{"compound": "RhPt3", "space_group": "Pm-3m", "system": "(111) surface, 9.0 Å film", "method": "DFT-PBEsol", "remark": "doubtful", "density of electronic states g(E) within roughly 0.2 eV on either side of the Fermi level [states/eV per atom]": 1.991}
{"compound": "SrMg2InSn", "space_group": "I4mm", "system": "La substituting for Sr, 1 in 9", "method": "DFT-r2SCAN", "energy of substitution [eV]": -0.1}
{"compound": "Sb2SeTe2", "space_group": "Pnma", "system": "neutral Sb-on-Se antisite, 40-atom cell", "method": "DFT-HSE06", "maximum local spin moment [μ_B]": 0.382}
{"compound": "monoclinic Cd₂Mn₃O₈(110) surface", "space_group": "C2/m", "system": "5.0 Å thick film", "method": "DFT-HSE06", "remark": "not the ground state", "VBM depth below vacuum [eV]": 6.8}
{"compound": "Ta2W", "space_group": "P-3m1", "system": "(11-20) surface, 9.1 Å film", "method": "DFT-HSE06", "density of electronic states g(E) within roughly 0.2 eV on either side of the Fermi level [states/eV per atom]": 0.775}
{"compound": "monoclinic GaSi₂GeC₃N", "space_group": "Pm", "method": "DFT-PBEsol", "static relative permittivity": 11}
{"compound": "NaLiZnTe2", "space_group": "P3m1", "method": "r2SCAN+SOC", "hole effective mass mh* harmonically averaged over directions [m₀]": 0.374}
{"compound": "ReAl12", "space_group": "Im-3", "system": "(001) surface, 11.2 Å film", "method": "DFT-r2SCAN", "work function Φ [eV]": 4.0}